{"formula": "Li2In", "sg": "Cmcm", "xc": "GGA-PBEsol", "unit-cell parameter a [Å]": 4.685, "b lattice parameter [Å]": 9.918, "length of lattice vector c [Å]": 4.661, "density [g/cm³]": 3.947, "⟨dNN⟩ [Å]": 2.795}